Computed values

cobalt (Co) [No. 225], {100}-microfaceted close-packed step (A step) on the (111) surface, non-reconstructed (557) vicinal slab, 1 ML step height, 12.0 Å terrace width | r2SCAN+rVV10 on rescaled PBEsol geometries (remark: such dipoles came out smaller than the few measured ones) | step dipole moment per period (positive if it lowers the work function) 0.211 D